[HSE06 on r2SCAN geometries] non-crystalline In–Ga–Zn oxide with [In]:[Ga]:[Zn] = 1:1:2, O atom (neighbours Ga at 1.87 Å (which has 3 O), Zn at 1.90 Å (3 O), In at 2.11 Å (5 O); 2.89 Å from the defect) at an O vacancy (charge +1; the missing O was bonded to 2 In, 1 Ga and 1 Zn; nearest metals Ga at 1.9 Å, In at 2.1 Å, Zn at 2.5 Å, In at 2.7 Å and Ga at 3.0 Å) (remark: a learned potential made the glass; this form is never the stable one in HSE06): net s spin on the atom (in its PAW sphere) = 0.006 electrons, net p spin on the atom (in its PAW sphere) = 0.037 electrons
[HSE06] GaAs, W_{Ga} defect (remark: spin-orbit coupling matters here, and is left out; less sure for a partly filled d or f shell; a charge may not be stable): transition level above valence band (0/-1) = 1.31 eV, transition level below conduction band (0/-1) = 0.04 eV
[ωB97M-V//ωB97X-D3(BJ)] OsF⁺ formation from gaseous OsOF⁺ by neutral loss of O (remark: not checked against measurements; a ground state's spin is unsure; spin-contaminated): dissociation energy at 0 K = 5.19 eV
[r2SCAN+rVV10 with HSE06 band edges] AlSb, Cr_{i} defect (remark: a lower state may be missing; a charge may not be stable; a further charge may be stable): highest stable charge = 2 e
[r2SCAN+rVV10] the 180° domain wall on (100) in tetragonal Pb0.500Sr0.500TiO3, one random arrangement of 180 sites: mean bond length of Pb (inside a domain) = 2.801 Å, mean bond length of Sr (inside a domain) = 2.767 Å, mean bond length of Ti (inside a domain) = 1.970 Å, mean bond length of Pb (at the wall) = 2.791 Å, mean bond length of Sr (at the wall) = 2.763 Å, mean bond length of Ti (at the wall) = 1.967 Å
[r2SCAN+rVV10//rev-vdW-DF2] surface reaction SiI3N(C(CH3)(NCH(CH3)2))(CH(CH3)2)(ads) → iPr-amd(ads) + SiI3(ads) on CoSi2(111) with Si termination, iPr-amd: N,N'-diisopropylacetamidinate (remark: the same calculation in rev-vdW-DF2 missed its lab check): energy of the transition state relative to the gas-phase reactant = 1.84 eV
[PW6B95-D3(BJ)//ωB97X-D3(BJ)] reactant complex of the gas-phase abstraction Ru(Me-amd)2(CO)2 + H → Ru(CH3NC(CH3)NCH2)(Me-amd)(CO)2 + H2, doublet; Me-amd: N,N'-dimethylacetamidinate (remark: not checked against measurements): enthalpy at 298 K relative to the separated reactants = -1.6 kJ/mol
[rev-vdW-DF2] (-111) facet of monoclinic HfO2 hydroxylated to 2.3 terminal and 2.3 bridging OH sites per nm², band of the O-H stretch of hydrogen-bonded OH bonded to two Hf (the higher in wavenumber of 2 such; one mode per cell) at the reacting site after the step O-H* + HfI4 → O-HfI3* + HI, cell covering 1.3 square nanometres (remark: not checked against measurements; the product may have lower forms): infrared intensity (per cell, field normal to the surface) = 10 km/mol